reaction IrCp(CO)2* → Ir(CO)2* + (Cp)* on Ir(211) precovered with 5.5 H per nm², in-plane cell area 1.82 nm² by r2SCAN+rVV10//rev-vdW-DF2 (remark: the same calculation in rev-vdW-DF2 missed its lab check on clean surfaces' barriers; the saddle is mainly another motion than the bond's breaking) → transition-state energy relative to the gas-phase reactant -4.08 eV
galena (PbS) (space group Fm-3m), Cr on Pb's site by hybrid DFT (HSE06) (remark: a further charge may be stable; this method missed its lab check) → maximum stable charge state 1 e, minimum stable charge state 0.00 e
α-cristobalite SiO2(101) with 4.9 single silanols per nm², band of the Hf-O stretch of OH bonded to Hf (mixed with the bend of OH bonded to Hf; the 3rd highest in wavenumber of 3 such; 2 modes per cell) at the reacting site before the step Hf-O-H* + SiH(NMe2)3 → Hf-O-SiH(NMe2)2* + HNMe2 (earlier: HfCl4 binds at O-H and loses Cl as HCl, then H2O replaces the grafted group's Cl with OH, releasing HCl (three times)), 1.6 nm² cell by DFT (PBEsol) (remark: not checked against measurements; rough, from few k-points) → infrared band strength per cell, summed over the two in-plane axes 410 km/mol
gaseous Rh(NMe2)3, name: tris(dimethylamido)rhodium by binary-encounter-Bethe (BEB) theory on G0W0 levels//ωB97X-D3(BJ) (remark: not checked against measurements) → total electron impact ionisation cross-section at 50 eV 33.6 Å², total electron impact ionisation cross-section at 70 eV 35.2 Å², total electron impact ionisation cross-section at 100 eV 34.1 Å², total electron impact ionisation cross-section at 200 eV 27.0 Å², total electron impact ionisation cross-section at 500 eV 15.9 Å², total electron impact ionisation cross-section at 1000 eV 9.61 Å²